DFT results

compound	system	theory	static permittivity perpendicular to c (at fixed strain)	static permittivity along c (at fixed strain)
lutetium-doped wurtzite Al0.83Sc0.17N (2.08% of cation sites)	fully relaxed Al39Sc8LuN48 supercell, one special quasi-random structure	r2SCAN+rVV10	8.72	10.96